| Crystal | System | Theory | Remark | Nuclear quadrupole coupling constant C_Q of ¹⁷O [MHz] |
|---|---|---|---|---|
| InGaZnO4 (amorphous, low density, 4.75 g/cm³) | O atom (bonded to 1 In, 1 Ga and 1 Zn; to 2 In, 1 Ga and 1 Zn without the defect; 3.53 Å from the defect) at an O vacancy holding two H (charge 0; as two H on metals; the missing O was bonded to 2 In and 1 Zn; nearest metals In at 2.1 Å, In at 2.5 Å, Zn at 2.5 Å, Zn at 2.6 Å and Zn at 3.7 Å) | LAK on r2SCAN geometries | such values missed their lab check; a learned potential made the glass | 3.88 |